DFT results

1. N-on-O substitution close to the Al<sub>2</sub>O<sub>3</sub>/GaN(0001) heterointerface, 1.8 Å into the amorphous Al2O3 from interface 2, the N face, (000-1), of GaN against Al2O3, at a site bonded to 3 Al, Fermi level at the VBM of GaN, against N2 molecules and O2 molecules: DFT-r2SCAN (remark: one site in one model; the defect moves or rebonds away from this site; not checked against measurements) formation energy (charge -1) 5.72 eV
2. SiH2CH3 adsorbed on Si-terminated CoSi2(111) precovered with 1.8 PF3 per nm², 1.12 nm² cell: r2SCAN+rVV10//rev-vdW-DF2 (remark: the same calculation in rev-vdW-DF2 missed its lab check on clean surfaces) formation energy (against CH4(g), SiH4(g) and H2(g)) -0.85 eV, change in adsorption energy from the clean surface (positive if weaker) -0.10 eV